When TcNiPdSe6 (P312) is calculated with rVV10, the volume per atom is 20.9 Å^3/atom.

When Cd4Mg2STe5 (P3m1) is calculated with r2SCAN-L, the volume per atom is 32.8 Å^3/atom.

When tetragonal ZrTiGe (P4/nmm) is calculated with GGA-PBEsol, the volume per atom is 17.6 Å^3/atom.

We ran AM05 on orthorhombic AlGa₃C₂O₂ (Fmm2) and found that its volume per atom is 11.9 Å^3/atom.

When monoclinic MgPb₂SnSe₄ (C2/m) (at 3 GPa) is calculated with HSE, the volume per atom is 25.4 Å^3/atom.

When Ti2SiGe (Amm2) is calculated with GGA-PBEsol, the volume per atom is 15.0 Å^3/atom.

We ran HSE on orthorhombic Y₂Co₄AlGa₃ (Amm2) and found that its volume per atom is 15.9 Å^3/atom.

We ran GGA-PBEsol on rhombohedral Rb₂AuBr (R3̄m) and found that its volume per atom is 40.5 Å^3/atom.

When TaVCu6Zn4 (I4/mmm) (at 20 GPa) is calculated with r2SCAN+SOC, the volume per atom is 11.5 Å^3/atom.

We ran r²SCAN on BiInS3 (P21/m) (-1.6% biaxial strain in the (010) plane) and found that its volume per atom is 25.2 Å^3/atom.

When trigonal HfNb₂Ti₃N₆ (P312) is calculated with r2SCAN-L, the volume per atom is 10.6 Å^3/atom.

We ran HISS on tetragonal Nb₆Mn₄AgPd (I4/mmm) and found that its volume per atom is 15.2 Å^3/atom.